Compound & Symmetry & Functional & Result \\
\hline
ordered Mg$_{0.5}$Zn$_{0.5}$Si$_{0.5}$Ge$_{0.5}$O$_{3}$ & R3 & rigid-ion Morse (force field) & second-order elastic constant C$_{44}$ 59.38 GPa; ω$_{max}$(Γ) of the simulation cell 893.8 1/cm; energy relative to the composition-weighted average of MgZnSi$_{2}$O$_{6}$ and MgZnGe$_{2}$O$_{6}$ in their R3 forms 6.721 meV per atom; VRH Poisson's ratio 0.305; polycrystalline longitudinal sound velocity 7.840 km s⁻¹; transverse sound velocity v$_{t}$ of the polycrystalline aggregate 4.153 km s⁻¹ \\
ordered CdS$_{0.4}$Se$_{0.4}$Te$_{0.2}$ & I-4m2 & Stillinger-Weber (force field) & second-order elastic constant C$_{44}$ 36.05 GPa; VRH Poisson's ratio 0.258; polycrystalline longitudinal sound velocity 4.144 km s⁻¹; transverse sound velocity v$_{t}$ of the polycrystalline aggregate 2.366 km s⁻¹; Debye temperature Θ$_{D}$ from the average sound velocity 258.9 K \\
GaInNSb & P3m1 & PET-OMat-S (machine-learned potential) & second-order elastic constant C$_{44}$ 13.85 GPa \\
AsB$_{4}$In$_{4}$N$_{4}$P$_{3}$ & P3m1 & PET-OMat-S (machine-learned potential) & second-order elastic constant C$_{44}$ 48.51 GPa; ω$_{max}$(Γ) of the simulation cell 914.9 1/cm; energy relative to the composition-weighted average of InBNP and InBNAs in their P3m1 forms 0.057 meV per atom \\
GaO$_{3}$Sc & R32 & MACE-MPA-0 (machine-learned potential) & second-order elastic constant C$_{44}$ 68.36 GPa; ω$_{max}$(Γ) of the simulation cell 628.0 1/cm; VRH Poisson's ratio 0.311; polycrystalline longitudinal sound velocity 7.536 km s⁻¹; transverse sound velocity v$_{t}$ of the polycrystalline aggregate 3.943 km s⁻¹; Debye temperature Θ$_{D}$ from the average sound velocity 590.6 K \\
AlGaIrRu & P4mm & PET-OMat-S (machine-learned potential) & second-order elastic constant C$_{44}$ 101.3 GPa; VRH Poisson's ratio 0.289; polycrystalline longitudinal sound velocity 5.451 km s⁻¹; transverse sound velocity v$_{t}$ of the polycrystalline aggregate 2.971 km s⁻¹; Debye temperature Θ$_{D}$ from the average sound velocity 411.5 K \\
BiSbSTe2 & R3m & PET-OMAD-S+D3(BJ) (machine-learned potential) & second-order elastic constant C$_{44}$ 34.65 GPa; VRH Poisson's ratio 0.292 \\
HfN$_{3}$TiV & P3m1 & PET-MAD-S 1.6 (machine-learned potential) & second-order elastic constant C$_{44}$ 178.2 GPa; VRH Poisson's ratio 0.253 \\